Simulation summary

crystal  space group  case  theory  result
Ag$_4$Ba$_2$GaZn$_3$  P$\bar{4}$m2, tetragonal  -  DFT-r2SCAN  average DOS within approximately ±0.4 eV of the Fermi level 0.500 states/eV per atom
Ca$_3$In$_3$Mg$_2$  Immm, orthorhombic  (010) surface, 12.3 Å thick film  HSE12s  work function Φ 3.3 eV